Calculated properties

r2SCAN meta-GGA predicts that W3Sn2 in P-3m1 has a volume of 23.1 Å3/atom. derived from r2SCAN and from the RPA on formation and cohesion (on r2SCAN's orbitals) predicts that PbHfF6 in Cmme has a RPA correction to the DFT formation energy of 0.13 eV atom⁻¹.